Computed values

At the DFT (LDA) level, trigonal NiZnSn2 (10-10) (P-3m1) (film thickness 7.2 Å) shows a work function Φ of 4.45 eV.

According to rev-vdW-DF2, monoclinic Hf2Ta3 (100) (C2/m) (film thickness 13.8 Å) has a work function Φ of 3.54 eV.

At the DFT-PBE level, tetragonal Ge2Si5C (100) (I-4) (film thickness 7.9 Å) shows a work function Φ of 4.65 eV.

According to DFT-PBEsol, hexagonal ZrN (10-10) (P63/mmc) (film thickness 5.5 Å) has a work function Φ of 3.48 eV. As measured, ZrN (Fm-3m) has a work function of 3.9 eV.

According to DFT-PBE, an ultrathin sheet of monoclinic NbW3S5Se3 (Cm) (2-layer stack) (remark: doubtful) has a work function Φ of 5.46 eV.

According to r2SCAN+rVV10, the (11-20) surface of NiAgAl2 (R-3m) (8.4 Å film) has a work function Φ of 4.39 eV.

At the DFT-PBEsol level, the (001) surface of Ta2NbC3 (Immm) (19.0 Å film) shows a work function Φ of 4.35 eV.

According to DFT-PBE, an ultrathin sheet of Ta3CrTe8 (remark: not the ground state) has a work function Φ of 4.61 eV.

According to DFT-PBE, monoclinic ordered CoGe0.5Si0.5 (100) (P21) (film thickness 9.1 Å) has a work function Φ of 4.50 eV.

According to DFT-PBEsol, hexagonal CoTe (10-10) (P63/mmc) (film thickness 10.0 Å) has a work function Φ of 4.62 eV.

At the AM05 level, an ultrathin sheet of WTe2 shows a work function Φ of 4.40 eV.

At the DFT-PBE level, monoclinic FeMoGe2 (001) (P21) (film thickness 9.8 Å) shows a work function Φ of 4.44 eV.